Relaxed structures from a DFT study of interstitial O near the interface of amorphous HfO2 on amorphous In2O3

They can include metastable forms and reference structures, such as a clean host or a free molecule. Learned potentials proposed many of the starting structures, and made any amorphous part.

A periodic cell (Hf40In52O159), relaxed in r2SCAN:
251
Lattice="11 0 0 0 11 0 0 0 26.2338" pbc="T T T"
O 10.901 9.583 0.029
O 7.733 3.854 0.114
Hf 7.712 8.201 0.26
O 5.788 9.454 0.332
O 0.044 4.634 0.428
Hf 5.866 5.402 0.368
In 1.942 5.695 0.44
O 4.11 6.393 0.361
O 9.559 7.272 0.352
In 9.783 0.306 0.608
O 1.036 0.925 0.554
O 7.706 1.01 0.711
O 2.766 3.733 0.962
O 2.745 9.782 1.034
In 4.057 8.229 1.292
In 5.727 0.346 1.424
In 0.788 2.962 1.425
O 3.78 1.319 1.578
O 6.787 6.96 1.588
O 8.621 9.475 1.647
O 9.917 2.03 1.907
In 10.843 8.329 1.871
O 1.753 7.279 1.98
In 7.924 2.859 2.101
O 5.568 4.575 2.154
In 2.13 0.192 2.44
O 6.103 1.999 2.692
In 4.194 3.052 2.738
O 1.038 4.79 2.93
O 0.254 10.157 3.06
O 8.235 4.652 3.22
O 1.392 1.983 3.292
O 4.363 7.471 3.296
O 5.676 10.191 3.285
In 7.555 9.218 3.361
In 6.453 5.956 3.486
In 10.167 5.339 3.646
O 10.121 7.463 3.712
In 2.41 6.394 3.758
In 10.317 1.42 3.93
O 8.277 1.919 4.105
O 3.506 4.507 4.202
O 7.224 7.584 4.482
O 2.718 10.529 4.475
In 6.353 0.921 4.596
O 4.325 1.987 4.665
In 1.581 3.603 4.706
O 10.442 3.409 4.771
In 4.294 9.021 4.786
In 0.84 9.545 5.034
O 7.934 10.393 5.001
O 2.296 7.993 5.219
In 8.287 3.596 5.44
O 6.39 5.025 5.428
O 1.265 5.572 5.593
O 10.767 0.425 5.689
O 9.257 5.489 5.707
In 8.976 7.51 5.666
In 4.809 3.687 5.839
In 3.218 0.82 6.138
O 6.693 2.404 6.198
O 5.141 10.682 6.155
O 1.839 2.516 6.474
O 10.415 8.836 6.477
O 4.654 7.891 6.569
In 9.056 10.519 6.69
In 2.621 6.673 6.976
In 10.753 4.872 7.057
In 6 6.304 7.163
O 7.589 7.832 7.229
O 4.17 5.158 7.261
O 9.641 3.021 7.414
O 4.234 2.287 7.456
In 0.351 1.515 7.567
O 1.914 10.808 7.585
In 6.025 1.296 7.821
In 5.765 9.281 7.848
O 1.568 4.95 8.147
O 7.447 10.725 8.064
O 10.123 6.425 8.341
O 10.183 0.004 8.429
In 2.924 3.494 8.517
O 7.276 5.088 8.567
O 1.757 7.605 8.611
In 0.377 9.136 8.619
O 4.729 10.883 8.955
In 8.284 7.056 9.094
O 5.803 7.578 9.087
In 8.698 3.386 9.329
O 1.537 2.026 9.402
In 2.679 0.174 9.593
O 6.63 2.301 9.56
O 9.543 8.778 9.708
In 0.714 5.965 9.759
O 10.468 4.229 9.934
In 8.659 10.74 10.017
In 6.003 4.383 10.103
O 4.019 3.996 10.176
O 1.376 9.819 10.465
O 9.315 1.723 10.622
In 5.635 0.725 10.798
O 6.724 9.938 10.774
In 0.383 2.792 11.131
In 5.726 7.94 11.13
O 7.837 7.179 11.16
O 7.778 4.165 11.258
O 3.664 0.759 11.366
O 1.6 4.715 11.474
O 0.393 7.083 11.486
O 5.619 5.778 11.649
In 9.598 8.207 11.804
O 3.633 7.462 11.918
In 3.586 5.158 11.952
In 1.854 8.602 12.1
O 9.014 10.245 12.111
In 8.3 2.52 12.416
O 6.684 1.181 12.513
O 1.051 1.624 12.821
O 10.177 3.607 12.829
In 7.493 5.664 12.787
In 0.125 5.46 12.958
In 3.148 1.746 13.096
O 4.349 3.413 13.143
O 5.836 8.717 13.127
O 9.281 6.7 13.339
In 7.16 10.295 13.263
O 0.064 8.848 13.382
In 10.292 10.717 13.714
O 2.868 9.057 13.909
O 3.708 5.768 14.049
O 9.27 1.538 14.053
O 7.204 3.626 14.143
O 1.347 4.113 14.238
Hf 4.389 7.708 14.177
O 6.239 6.134 14.428
Hf 0.15 2.579 14.614
O 8.714 9.451 14.714
O 3.643 0.747 14.802
Hf 5.217 4.244 14.798
O 0.498 6.521 14.837
O 6.897 0.396 15.248
O 0.519 0.456 15.233
Hf 9.853 7.661 15.154
Hf 2.174 5.508 15.501
In 2.067 10.104 15.527
Hf 7.999 2.322 15.611
O 9.745 3.6 15.687
O 8.702 6.095 15.807
O 3.454 3.887 15.932
O 5.496 8.137 15.855
O 3.047 7.296 15.972
O 5.905 2.611 16.238
Hf 4.962 0.611 16.298
O 0.178 8.914 16.285
Hf 6.881 6.825 16.49
O 1.006 2.411 16.567
O 3.804 9.899 16.584
Hf 8.062 10.264 16.63
O 9.164 0.934 16.659
O 5.581 5.258 16.673
O 8.38 8.254 16.978
O 10.37 9.757 17.185
Hf 9.394 4.839 17.303
O 1.54 5.068 17.321
Hf 4.045 8.163 17.447
Hf 0.201 0.82 17.549
O 8.081 3.243 17.469
O 6.178 10.353 17.494
O 3.745 1.331 17.709
Hf 2.554 3.216 17.684
Hf 6.271 3.929 17.959
O 10.404 6.688 18.016
O 1.682 10.536 17.953
O 7.589 5.633 18.216
O 5.841 7.609 18.344
O 4.399 3.529 18.531
O 10.568 4.238 18.803
O 8.306 10.296 18.784
O 2.602 7.053 18.92
Hf 9.697 8.473 18.863
O 1.564 1.801 19.028
O 10.128 1.512 19.161
Hf 0.94 5.881 19.191
Hf 3.066 0.263 19.343
O 3.913 9.203 19.285
Hf 6.383 9.48 19.43
O 2.163 4.137 19.604
O 8.044 7.904 19.708
O 5.198 0.13 19.868
O 6.403 4.139 20.006
Hf 6.797 6.336 20.144
Hf 0.265 2.975 20.189
O 4.721 5.848 20.159
O 10.378 9.922 20.22
Hf 8.928 0.542 20.428
O 10.987 7.502 20.432
Hf 4.197 3.846 20.471
Hf 3.786 7.573 20.519
O 7.33 1.827 20.731
O 3.666 1.815 20.901
O 8.49 5.339 21.049
O 5.713 8.026 20.96
O 0.27 4.977 21.205
O 7.239 10.303 21.18
O 1.92 10.79 21.196
O 9.595 2.607 21.438
Hf 5.681 0.959 21.601
Hf 7.592 3.615 21.722
Hf 0.689 9.232 21.66
O 3.123 4.751 21.938
O 2.415 8.049 21.859
O 1.114 2.536 22.044
Hf 9.846 6.542 22.011
O 5.456 2.996 22.23
O 7.921 7.61 22.254
O 9.443 0.168 22.391
O 6.319 5.258 22.523
O 10.018 8.579 22.72
O 4.32 10.982 22.742
Hf 2.554 1.157 22.76
Hf 8.124 9.647 22.948
Hf 1.349 4.516 22.99
O 0.675 6.525 23.161
Hf 10.311 1.86 23.303
O 4.386 6.716 23.334
Hf 6.36 7.11 23.357
Hf 4.463 4.563 23.477
O 6.858 0.527 23.595
O 8.126 3.194 23.643
O 6.206 9.074 23.685
O 0.87 0.684 23.838
O 3.063 2.935 23.788
O 1.124 9.141 23.812
Hf 2.525 7.452 23.911
O 9.36 6.278 24.047
O 10.837 3.695 24.052
O 2.593 5.364 24.458
Hf 5.01 10.43 24.582
O 3.17 0.563 24.843
Hf 10.477 7.949 24.767
O 3.503 9.013 24.858
O 8.622 9.111 24.879
O 9.347 1.325 25.025
Hf 7.389 1.922 25.065
O 5.157 4 25.3
O 6.815 6.692 25.264
In 9.44 4.676 25.353
Hf 1.744 10.275 25.481
O 5.48 1.222 25.643
O 1.287 7.398 25.598
In 3.628 2.381 25.825

A periodic cell (Hf40In52O159, charge -1, net moment 1 μB), relaxed in r2SCAN:
251
Lattice="11 0 0 0 11 0 0 0 26.2338" pbc="T T T"
O 10.855 9.572 0.027
O 7.688 3.84 0.084
O 4.043 6.381 0.345
O 9.499 7.256 0.322
Hf 7.676 8.191 0.253
O 5.724 9.455 0.349
O 10.965 4.618 0.425
Hf 5.802 5.404 0.356
In 1.862 5.684 0.428
O 0.984 0.92 0.548
In 9.735 0.296 0.588
O 7.659 0.994 0.708
O 2.706 3.734 0.957
O 2.686 9.782 1.04
In 4.003 8.226 1.263
In 5.677 0.351 1.427
In 0.734 2.952 1.408
O 3.732 1.328 1.586
O 6.725 6.965 1.578
O 8.6 9.468 1.638
O 9.867 2.02 1.891
In 10.804 8.339 1.853
O 1.711 7.287 1.957
In 7.887 2.877 2.087
O 5.528 4.587 2.149
In 2.082 0.203 2.431
O 6.066 2.017 2.667
In 4.149 3.074 2.726
O 1.012 4.817 2.913
O 0.222 10.166 3.079
O 8.195 4.673 3.201
O 1.353 2.001 3.279
O 4.325 7.489 3.275
O 5.657 10.212 3.286
In 7.534 9.246 3.351
In 6.414 5.979 3.471
In 10.13 5.34 3.612
In 2.375 6.424 3.748
O 10.08 7.455 3.67
In 10.275 1.418 3.91
O 8.242 1.949 4.087
O 3.474 4.536 4.193
O 2.723 10.559 4.442
O 7.201 7.606 4.457
In 6.344 0.952 4.574
O 4.319 2.032 4.648
O 10.402 3.418 4.721
In 1.537 3.635 4.691
In 4.285 9.043 4.764
O 7.946 10.425 4.977
In 0.861 9.61 5.064
O 2.291 8.022 5.211
In 8.287 3.624 5.44
O 6.377 5.061 5.417
O 1.243 5.598 5.598
In 8.982 7.534 5.609
O 10.744 0.467 5.683
O 9.265 5.511 5.709
In 4.789 3.731 5.827
In 3.22 0.877 6.092
O 5.152 10.727 6.115
O 6.68 2.449 6.17
O 1.833 2.569 6.45
O 4.67 7.923 6.548
O 10.415 8.858 6.452
In 9.051 10.532 6.685
In 2.615 6.696 6.97
In 10.749 4.931 7.101
In 6.017 6.331 7.156
O 7.63 7.877 7.174
O 4.169 5.196 7.256
O 9.644 3.064 7.411
O 4.231 2.321 7.45
O 1.924 10.864 7.475
In 0.352 1.559 7.55
In 6.04 1.329 7.779
In 5.804 9.313 7.789
O 7.459 10.755 8.057
O 1.576 4.993 8.176
O 10.188 0.035 8.412
O 10.124 6.458 8.4
In 2.954 3.556 8.531
O 7.272 5.111 8.564
O 1.711 7.627 8.56
In 0.357 9.162 8.59
O 4.775 10.899 8.898
O 5.924 7.621 9.035
In 8.268 7.106 9.076
In 8.718 3.4 9.35
O 1.556 2.074 9.373
In 2.73 0.242 9.471
O 6.657 2.346 9.51
O 9.558 8.812 9.745
In 0.741 6.013 9.813
O 10.505 4.233 9.923
In 6.029 4.412 10.138
In 8.704 10.737 10.066
O 4.039 4.022 10.209
O 1.452 9.883 10.282
O 9.332 1.701 10.647
In 5.684 0.792 10.724
O 6.752 9.998 10.801
O 7.827 7.184 11.126
O 3.573 7.334 11.123
In 5.676 7.895 11.087
In 0.437 2.843 11.15
O 3.711 0.831 11.256
O 7.813 4.171 11.259
O 1.599 4.779 11.542
O 0.441 7.186 11.541
O 5.683 5.784 11.715
In 9.581 8.12 11.84
In 2.086 8.592 11.806
In 3.606 5.317 11.942
O 8.996 10.085 12.264
In 8.349 2.547 12.439
O 6.689 1.242 12.477
O 10.227 3.582 12.844
In 7.536 5.72 12.816
O 1.214 1.789 12.853
In 3.281 1.917 12.94
O 4.422 3.567 13.112
In 0.131 5.5 13.054
O 5.965 8.565 13.071
In 7.05 10.293 13.142
O 0.795 9.504 13.196
O 9.363 6.596 13.29
O 3.322 8.752 13.568
In 10.229 10.588 13.888
O 9.327 1.473 14.025
O 3.811 5.939 14.046
O 7.232 3.6 14.167
O 1.289 4.225 14.378
O 3.735 0.721 14.538
Hf 0.198 2.544 14.606
O 6.292 6.152 14.555
Hf 4.763 7.817 14.6
In 2.234 10.148 14.656
Hf 5.31 4.263 14.806
O 0.649 6.654 14.93
O 9.113 9.186 14.988
O 6.957 0.221 15.138
O 0.599 0.389 15.293
Hf 2.357 5.575 15.52
Hf 7.989 2.144 15.581
O 9.687 3.47 15.641
O 6.344 8.48 15.772
O 3.502 3.864 15.894
O 8.874 6.124 15.94
Hf 10.22 7.781 16.005
O 1.193 8.562 16.096
O 3.879 9.673 16.097
Hf 4.941 0.499 16.207
O 5.896 2.473 16.178
O 3.554 7.112 16.28
O 9.134 0.748 16.609
O 0.941 2.366 16.595
Hf 7.006 6.819 16.629
O 5.717 5.151 16.72
Hf 8.015 10.04 16.665
Hf 9.349 4.653 17.242
O 1.645 5.067 17.322
O 8.477 8.13 17.318
O 10.334 9.631 17.324
O 8.06 3.063 17.444
Hf 0.185 0.576 17.476
Hf 2.82 8.587 17.459
O 6.155 10.514 17.543
O 3.637 1.124 17.56
Hf 2.526 3.16 17.61
O 10.615 6.831 17.919
Hf 6.263 3.767 17.967
O 1.733 10.256 18.129
O 7.685 5.436 18.276
O 4.386 3.291 18.532
O 6.214 7.594 18.484
O 10.563 4.222 18.742
O 8.201 10.137 18.906
O 1.552 1.698 18.983
O 2.391 7.181 18.965
Hf 9.77 8.54 19.029
O 10.103 1.411 19.077
O 3.965 9.183 19.125
Hf 0.904 5.815 19.2
Hf 3.056 0.306 19.432
Hf 6.23 9.518 19.407
O 2.141 4.063 19.559
O 5.082 0.143 19.922
O 6.307 4.138 20.012
O 4.604 5.833 20.049
Hf 6.789 6.301 20.025
Hf 0.218 2.889 20.118
O 8.495 7.49 20.087
O 10.377 9.997 20.347
Hf 8.859 0.54 20.43
Hf 4.145 3.832 20.442
Hf 3.795 7.585 20.424
O 0.115 7.538 20.451
O 7.241 1.813 20.701
O 3.582 1.825 20.943
O 5.706 7.984 20.95
O 0.205 4.965 21.103
O 8.399 5.241 21.161
O 7.12 10.288 21.2
O 1.935 10.752 21.197
O 9.55 2.545 21.35
Hf 5.637 0.94 21.665
Hf 0.725 9.182 21.701
Hf 7.485 3.585 21.753
O 3.057 4.714 21.922
Hf 9.676 6.654 21.854
O 2.527 8.072 21.863
O 1.043 2.527 22.001
O 5.397 2.958 22.251
O 9.271 0.227 22.42
O 7.848 7.661 22.411
O 6.222 5.207 22.596
O 9.961 8.644 22.696
Hf 2.486 1.163 22.775
O 4.244 10.975 22.771
Hf 1.234 4.566 22.905
O 0.641 6.588 23.04
Hf 8.025 9.665 22.983
Hf 10.237 1.863 23.27
O 4.31 6.658 23.414
Hf 6.267 7.082 23.378
Hf 4.366 4.529 23.489
O 6.766 0.523 23.611
O 8.112 3.139 23.628
O 6.108 9.056 23.734
O 0.787 0.667 23.806
O 3.016 2.896 23.799
O 1.098 9.127 23.803
Hf 2.468 7.42 23.903
O 10.781 3.704 24.007
O 9.354 6.284 23.989
O 2.467 5.332 24.435
Hf 4.929 10.416 24.612
Hf 10.406 7.937 24.712
O 3.093 0.551 24.865
O 3.434 8.987 24.898
O 8.576 9.143 24.9
O 9.301 1.329 25.027
Hf 7.342 1.917 25.084
O 5.087 3.986 25.317
In 9.39 4.693 25.307
O 6.786 6.676 25.27
Hf 1.689 10.252 25.487
O 1.194 7.364 25.569
O 5.422 1.218 25.656
In 3.57 2.369 25.834

A periodic cell (Hf40In52O159), relaxed in HSE06:
251
Lattice="11 0 0 0 11 0 0 0 26.2338" pbc="T T T"
O 10.849 9.558 0.024
O 7.76 3.752 0.071
O 9.527 7.244 0.34
Hf 7.718 8.166 0.297
O 0.006 4.586 0.417
Hf 5.752 5.423 0.405
In 1.864 5.676 0.432
O 4.026 6.399 0.394
O 5.707 9.449 0.359
In 9.77 0.291 0.611
O 0.99 0.912 0.566
O 7.69 0.954 0.725
O 2.729 3.719 0.965
O 2.668 9.778 1.038
In 3.999 8.254 1.284
In 5.701 0.345 1.437
In 0.762 2.941 1.425
O 3.76 1.323 1.611
O 6.723 6.958 1.604
O 8.604 9.441 1.676
O 9.894 2 1.92
In 10.827 8.328 1.866
O 1.689 7.25 1.958
In 7.923 2.852 2.09
O 5.56 4.59 2.194
In 2.092 0.199 2.434
O 6.1 2.013 2.667
In 4.184 3.073 2.743
O 1.024 4.798 2.932
O 0.266 10.129 3.078
O 8.262 4.654 3.186
O 1.363 1.994 3.291
O 4.269 7.576 3.279
O 5.681 10.243 3.313
In 7.537 9.281 3.391
In 6.547 5.946 3.48
In 10.172 5.341 3.644
O 10.131 7.44 3.692
In 2.392 6.441 3.752
In 10.3 1.461 3.947
O 8.267 1.975 4.112
O 3.483 4.551 4.194
O 7.27 7.603 4.44
O 2.729 10.579 4.478
In 6.361 0.986 4.594
O 4.354 2.077 4.668
In 1.57 3.642 4.693
O 10.434 3.43 4.777
In 4.276 9.075 4.782
O 7.948 10.455 5.007
In 0.869 9.608 5.053
O 2.297 8.024 5.243
O 6.402 5.088 5.434
In 8.312 3.633 5.46
O 1.26 5.598 5.609
In 9.023 7.54 5.616
O 10.763 0.472 5.689
O 9.276 5.516 5.712
In 4.803 3.783 5.833
In 3.246 0.913 6.108
O 5.167 10.797 6.14
O 6.706 2.483 6.185
O 1.853 2.569 6.44
O 10.432 8.884 6.454
O 4.729 8.004 6.559
In 9.076 10.549 6.694
In 2.597 6.709 6.978
In 10.769 4.942 7.086
O 4.186 5.276 7.239
In 6.04 6.39 7.154
O 7.669 7.882 7.17
O 4.254 2.393 7.461
O 9.691 3.098 7.471
O 1.961 10.918 7.53
In 0.384 1.584 7.555
In 6.059 1.388 7.794
In 5.835 9.38 7.788
O 7.487 10.806 8.065
O 1.577 4.997 8.194
O 10.217 0.069 8.415
O 10.121 6.432 8.406
In 2.977 3.595 8.559
O 7.287 5.165 8.606
O 1.685 7.64 8.559
In 0.409 9.232 8.602
O 4.812 10.96 8.921
In 8.298 7.146 9.078
O 5.999 7.71 9.052
O 1.57 2.124 9.39
In 8.74 3.455 9.384
In 2.762 0.304 9.501
O 6.691 2.401 9.526
O 9.596 8.857 9.74
In 0.726 6.034 9.805
O 10.485 4.295 10.033
In 8.738 10.788 10.063
O 4.078 4.103 10.201
In 6.066 4.459 10.167
O 1.507 9.917 10.304
In 5.722 0.842 10.731
O 9.342 1.756 10.673
O 6.787 10.045 10.819
O 3.594 7.405 11.143
In 5.694 7.965 11.076
O 3.753 0.951 11.245
In 0.435 2.869 11.164
O 7.936 7.204 11.161
O 7.81 4.232 11.354
O 1.638 4.816 11.536
O 0.44 7.195 11.559
O 5.711 5.883 11.678
In 9.636 8.196 11.829
In 2.091 8.622 11.821
In 3.64 5.386 11.915
O 9.054 10.142 12.254
O 6.736 1.261 12.47
In 8.359 2.592 12.489
O 1.233 1.805 12.831
In 7.545 5.847 12.812
In 3.288 2.055 12.898
O 10.238 3.644 12.896
In 0.197 5.516 13.038
O 4.477 3.654 13.089
O 6.031 8.565 13.071
In 7.088 10.317 13.111
O 0.81 9.486 13.272
O 9.409 6.773 13.47
O 3.398 8.916 13.508
In 10.242 10.614 13.925
O 3.765 6.01 14.009
O 9.351 1.499 14.054
O 7.255 3.523 14.253
O 1.356 4.188 14.349
O 3.779 0.873 14.501
O 6.274 6.124 14.521
Hf 4.724 7.812 14.526
In 2.305 10.342 14.539
Hf 0.218 2.579 14.614
Hf 5.358 4.221 14.826
O 0.672 6.63 14.865
O 9.049 9.208 14.904
O 6.934 0.222 15.128
O 0.628 0.428 15.277
Hf 2.354 5.573 15.495
Hf 9.974 7.492 15.54
Hf 8.028 2.126 15.645
O 9.729 3.434 15.744
O 6.23 8.443 15.797
O 3.54 3.887 15.894
O 8.704 5.965 15.89
O 3.675 9.829 16.117
Hf 4.9 0.552 16.22
O 5.912 2.473 16.231
O 3.352 7.279 16.164
O 0.6 8.707 16.547
O 9.148 0.619 16.633
O 1.008 2.376 16.59
Hf 7.903 10.003 16.599
O 5.694 5.149 16.726
Hf 6.935 6.795 16.67
O 8.552 8.109 17.141
O 10.661 9.556 17.249
Hf 9.344 4.652 17.333
O 1.681 5.077 17.317
Hf 0.256 0.679 17.49
O 8.062 3.028 17.516
Hf 2.664 8.678 17.465
O 6.112 10.52 17.524
O 3.652 1.181 17.6
Hf 2.564 3.203 17.632
O 10.45 6.58 17.904
Hf 6.269 3.769 17.998
O 1.736 10.37 18.184
O 7.644 5.426 18.307
O 6.258 7.594 18.481
O 4.4 3.317 18.564
O 10.609 4.116 18.744
O 8.233 10.024 18.794
O 2.308 7.224 18.926
Hf 9.738 8.396 18.942
O 1.575 1.753 18.989
O 3.929 9.18 19.039
O 10.144 1.359 19.091
Hf 0.881 5.77 19.18
Hf 6.225 9.503 19.385
Hf 3.069 0.342 19.468
O 2.17 4.094 19.579
O 5.074 0.095 19.962
O 6.29 4.134 20.045
O 4.589 5.847 20.031
Hf 6.77 6.298 20.098
O 8.493 7.444 20.061
Hf 0.236 2.859 20.166
O 10.351 9.886 20.265
Hf 8.887 0.476 20.42
O 0.088 7.463 20.407
Hf 3.758 7.594 20.355
Hf 4.149 3.841 20.474
O 7.258 1.775 20.698
O 5.66 8.023 20.877
O 3.589 1.826 20.962
O 0.191 4.912 21.116
O 7.177 10.253 21.143
O 8.387 5.203 21.162
O 1.909 10.744 21.206
O 9.567 2.463 21.352
Hf 5.664 0.912 21.688
Hf 0.701 9.146 21.663
Hf 7.477 3.544 21.758
O 2.511 8.038 21.829
Hf 9.678 6.6 21.856
O 1.06 2.509 22.041
O 3.069 4.708 21.957
O 5.42 2.922 22.275
O 9.319 0.145 22.393
O 7.803 7.596 22.362
O 6.196 5.194 22.582
O 9.943 8.576 22.666
Hf 2.502 1.149 22.805
O 4.249 10.971 22.782
Hf 1.233 4.538 22.925
O 0.632 6.555 23.033
Hf 8.018 9.609 22.959
Hf 10.236 1.818 23.281
Hf 4.36 4.512 23.53
O 4.338 6.64 23.504
Hf 6.298 7.027 23.462
O 6.781 0.458 23.594
O 8.126 3.051 23.607
O 6.099 9.009 23.713
O 0.81 0.65 23.84
O 3.034 2.878 23.833
O 1.07 9.101 23.777
Hf 2.465 7.407 23.888
O 10.77 3.666 24.009
O 9.345 6.243 23.996
O 2.463 5.318 24.44
Hf 4.936 10.382 24.617
Hf 10.408 7.907 24.704
O 3.114 0.535 24.89
O 3.41 8.985 24.875
O 8.556 9.056 24.873
O 9.312 1.248 25.021
Hf 7.374 1.872 25.1
In 9.421 4.663 25.326
O 6.814 6.627 25.333
O 5.092 3.991 25.358
O 1.2 7.344 25.549
Hf 1.679 10.243 25.473
O 5.452 1.19 25.655
In 3.598 2.344 25.86

A periodic cell (Hf40In52O159, charge -1, net moment 1 μB), relaxed in HSE06:
251
Lattice="11 0 0 0 11 0 0 0 26.2338" pbc="T T T"
O 7.785 3.658 0.019
O 10.836 9.517 0.005
Hf 7.683 8.122 0.236
O 9.495 7.185 0.287
O 5.727 9.424 0.336
O 10.966 4.572 0.445
Hf 5.664 5.437 0.382
In 1.81 5.668 0.465
O 3.942 6.376 0.503
In 9.788 0.249 0.616
O 1.01 0.873 0.561
O 7.688 0.885 0.748
O 2.693 3.668 1.013
O 2.672 9.713 1.059
In 4.093 8.264 1.287
In 5.69 0.322 1.424
In 0.734 2.919 1.439
O 3.746 1.269 1.631
O 6.644 7.005 1.619
O 8.629 9.369 1.662
O 9.88 1.968 1.906
In 10.742 8.305 1.864
O 1.548 7.208 1.997
In 7.909 2.837 2.064
O 5.575 4.581 2.175
In 2.066 0.162 2.428
O 6.081 2.004 2.642
In 4.166 3.075 2.71
O 0.998 4.755 2.936
O 0.225 10.121 3.077
O 8.259 4.643 3.158
O 1.335 1.955 3.304
O 4.213 7.579 3.284
O 5.671 10.21 3.281
In 7.522 9.232 3.355
In 6.548 5.927 3.461
In 10.161 5.327 3.648
In 2.361 6.437 3.743
O 10.047 7.422 3.698
In 10.275 1.432 3.936
O 8.247 1.962 4.085
O 3.462 4.546 4.179
O 7.209 7.59 4.454
O 2.704 10.561 4.468
In 6.349 0.962 4.558
O 4.332 2.066 4.638
In 1.549 3.623 4.684
O 10.407 3.407 4.773
In 4.251 9.064 4.78
In 0.842 9.599 5.05
O 7.944 10.433 4.963
O 2.259 8.015 5.245
In 8.297 3.614 5.446
O 6.387 5.069 5.418
O 1.227 5.584 5.598
In 8.982 7.524 5.61
O 10.738 0.46 5.687
O 9.25 5.499 5.715
In 4.785 3.771 5.803
In 3.226 0.911 6.076
O 6.688 2.46 6.148
O 5.148 10.777 6.106
O 1.834 2.573 6.439
O 10.403 8.868 6.446
O 4.691 7.985 6.551
In 9.049 10.531 6.672
In 2.573 6.699 6.964
In 10.747 4.937 7.092
In 6.008 6.377 7.137
O 4.157 5.255 7.216
O 7.635 7.885 7.161
O 4.239 2.383 7.434
In 0.365 1.572 7.545
O 9.671 3.084 7.459
O 1.946 10.924 7.491
In 6.041 1.368 7.753
In 5.806 9.361 7.78
O 7.464 10.788 8.036
O 1.559 5.003 8.191
O 10.195 0.056 8.396
O 10.096 6.431 8.406
In 2.963 3.596 8.528
O 1.665 7.633 8.54
O 7.249 5.167 8.564
In 0.385 9.22 8.588
O 4.797 10.954 8.886
O 5.945 7.699 9.041
In 8.263 7.141 9.055
O 1.564 2.127 9.375
In 8.736 3.426 9.369
In 2.757 0.311 9.459
O 6.665 2.393 9.474
O 9.581 8.85 9.733
In 0.715 6.049 9.807
O 10.493 4.284 9.993
In 6.034 4.45 10.12
In 8.724 10.768 10.052
O 4.045 4.108 10.189
O 1.527 9.91 10.239
In 5.719 0.847 10.689
O 9.325 1.726 10.651
O 6.779 10.059 10.799
O 7.849 7.235 11.104
O 3.611 7.404 11.141
In 5.706 7.949 11.093
O 3.753 0.941 11.209
In 0.466 2.915 11.163
O 7.806 4.183 11.255
O 0.463 7.248 11.531
O 1.629 4.856 11.566
O 5.713 5.84 11.684
In 9.596 8.159 11.814
In 2.099 8.642 11.788
In 3.64 5.403 11.931
O 9.01 10.103 12.28
O 6.7 1.298 12.443
In 8.37 2.578 12.45
In 7.578 5.758 12.742
O 1.269 1.917 12.847
In 3.32 2.034 12.868
O 10.238 3.637 12.865
O 4.461 3.664 13.087
In 0.165 5.558 13.064
O 5.986 8.631 13.092
O 0.845 9.688 13.106
In 7.061 10.363 13.107
O 9.395 6.622 13.241
O 3.327 8.813 13.547
In 10.231 10.616 13.904
O 9.345 1.523 14.038
O 3.886 6.005 14.078
O 7.264 3.607 14.17
O 1.26 4.33 14.434
O 3.753 0.844 14.464
O 6.417 6.169 14.521
Hf 0.195 2.613 14.598
Hf 4.754 7.912 14.62
In 2.271 10.281 14.559
Hf 5.358 4.293 14.795
O 0.752 6.77 14.949
O 9.154 9.189 15.004
O 6.992 0.261 15.097
O 0.607 0.471 15.254
Hf 2.434 5.616 15.539
Hf 8.003 2.207 15.618
O 9.691 3.488 15.726
O 3.542 3.879 15.861
O 9.001 6.124 15.933
O 6.334 8.452 15.883
O 1.232 8.716 15.955
O 3.975 9.769 15.968
Hf 4.949 0.632 16.12
Hf 10.325 7.808 16.052
O 5.918 2.569 16.164
O 3.542 7.219 16.269
Hf 7.144 6.76 16.459
O 9.139 0.794 16.609
O 0.953 2.437 16.574
Hf 8.091 10.053 16.639
O 5.717 5.253 16.703
Hf 9.384 4.686 17.33
O 10.316 9.667 17.306
Hf 0.178 0.644 17.439
O 1.844 5.109 17.395
O 8.446 8.127 17.369
Hf 2.831 8.763 17.382
O 6.228 10.693 17.448
O 3.631 1.195 17.485
O 8.012 3.167 17.514
Hf 2.572 3.114 17.59
O 10.763 6.912 17.888
Hf 6.24 3.939 18.047
O 1.727 10.366 18.001
O 7.655 5.578 18.271
O 4.408 3.328 18.568
O 10.643 4.342 18.781
O 1.49 1.654 18.923
O 2.232 7.607 18.88
O 8.22 10.167 18.898
Hf 9.906 8.536 19.013
O 10.074 1.444 19.055
O 5.951 7.795 19.145
O 3.976 9.381 19.075
Hf 1.261 5.83 19.239
Hf 6.179 9.817 19.235
Hf 3.001 0.345 19.439
O 2.047 3.848 19.595
O 5.06 0.377 19.833
O 3.443 5.763 19.793
Hf 0.201 2.9 20.115
O 6.09 4.487 20.103
O 8.799 7.319 20.052
Hf 7.025 6.428 20.255
Hf 3.874 7.592 20.28
Hf 8.872 0.55 20.416
O 10.419 9.984 20.354
Hf 3.998 3.853 20.484
O 0.251 7.503 20.489
O 7.215 1.837 20.696
O 3.471 1.84 20.966
O 6.958 10.228 21.145
O 0.241 4.928 21.175
O 1.961 10.693 21.158
O 9.563 2.449 21.343
O 8.412 5.135 21.267
O 5.377 6.884 21.44
Hf 5.597 0.938 21.665
Hf 0.791 9.103 21.696
Hf 9.823 6.536 21.828
O 2.675 8.017 21.848
Hf 7.419 3.542 21.865
O 1.012 2.478 22.034
O 3.083 4.661 22.09
O 5.34 2.925 22.21
O 7.726 7.547 22.159
O 9.181 0.135 22.391
O 9.943 8.528 22.648
O 4.224 10.933 22.735
Hf 2.447 1.104 22.789
Hf 7.966 9.543 22.91
Hf 1.225 4.457 22.989
O 6.366 4.891 23.134
O 0.67 6.527 23.078
Hf 10.187 1.775 23.267
Hf 6.262 6.89 23.383
O 6.719 0.386 23.6
O 8.158 2.844 23.565
Hf 4.366 4.377 23.65
O 6.094 8.903 23.706
O 0.763 0.565 23.778
O 1.114 9.041 23.764
O 2.981 2.786 23.886
O 4.377 6.442 23.872
Hf 2.507 7.313 23.907
O 10.716 3.614 24.039
O 9.336 6.227 23.952
O 2.374 5.227 24.54
Hf 4.944 10.334 24.566
Hf 10.41 7.88 24.673
O 8.538 9.013 24.815
O 3.094 0.442 24.869
O 3.438 8.912 24.883
O 9.308 1.144 25.029
Hf 7.383 1.776 25.12
In 9.4 4.689 25.343
O 6.804 6.603 25.364
O 4.984 3.877 25.522
Hf 1.704 10.124 25.488
O 1.218 7.368 25.558
O 5.432 1.119 25.652
In 3.516 2.233 25.911
